Q: What does DFT (r2SCAN) give for YCuTeSe (P21/c)?
A: The r2SCAN high-frequency relative permittivity is 11.68.

Q: What does rev-vdW-DF2 give for AsTeSe (C2/m)?
A: The atomic volume is 28.0 A^3/atom.

Q: What does G₀W₀@r²SCAN give for YO(NO3) (Pcca)?
A: The calculated Eg^QP (G₀W₀) is 5.84 eV.

Task: estimate the DFT (r2SCAN) result for SrS3(001) (P-421m).
Answer: surface energy σ 0.41 J/m^2